First-principles data

[MACE-MPA-0 (machine-learned potential)] FeB-type TiSi in Pnma: volume = 14.7 Å³ per atom
[MACE-MPA-0+D3(BJ) (machine-learned potential)] ZnLa2O4 in No. 139, +1.12% shear deformation between [110] and [001]: energy relative to the unstrained cell = 0.261 meV/atom, shear stress = 0.544 GPa
[HSE06@PBE] InAlP2 in P3m1: calculated band gap = 2.03 eV [measured: Al0.5In0.5P (alloy, F-43m): smallest direct gap 2.61 eV (film, 6e+17 carriers per cm³, p-type cladding layer in laser structure, photoreflectance)]
[PET-OMat-S (machine-learned potential)] Cd2AlNbS6 in No. 146: energy of formation = -0.72 eV per atom
[PBE+D3(BJ)] NbWMo2Se8 in No. 44, (010) biaxial strain, ε = -0.75%: volume = 19.8 Å³ per atom
[GGA-PBE] PbCd5SeTe5 in No. 156: hole mass (harmonic mean over directions) = 0.320 m_e
[GGA-PBEsol] D022 TaGa3: lowest optical phonon at the zone centre (negative if imaginary) = 89.04 cm⁻¹
[PW91] Ni6TaGeSi in No. 174: volume = 12.3 Å³ per atom
[GGA-PBE] Hf3NbN4 in No. 221, keeping the Ti3NbN4 lattice: Poisson's ratio (Hill average) = 0.310, longitudinal speed of sound in a polycrystal = 7.392 km/s, transverse speed of sound in a polycrystal = 3.881 km/s, elastic Debye temperature = 601.2 K
[LDA] ZrSeTe in P3m1: energy of formation = -1.16 eV per atom
[GGA-PBE] Y6Fe4Pd13 in No. 229: largest spin moment on one atom = 3.020 μB
[GGA-PBE] Be2ZnCd3SSe5 in No. 156: hole mass (harmonic mean over directions) = 0.337 m_e, shear modulus (Hill average) = 20.83 GPa, Young's modulus (Hill average) = 55.28 GPa, elastic constant C11 = 74.53 GPa, elastic constant C12 = 37.50 GPa
[GGA-PBE] Na3PSe3 in No. 198: volume = 25.7 Å³ per atom
[LDA] CdZn5O6 in No. 8, (100) biaxial strain, ε∥ = +2.4%, ε⊥ = 0 (remark: doubtful): energy relative to the unstrained cell = 13.11 meV/atom
[PET-OMat-S+D3(BJ) (machine-learned potential)] BiSbSe3 in No. 8: volume = 27.4 Å³ per atom
[GGA-PBE] Ti2MnOs in No. 225, external pressure of 3 GPa (remark: without LO-TO splitting): top optical phonon = 300 cm⁻¹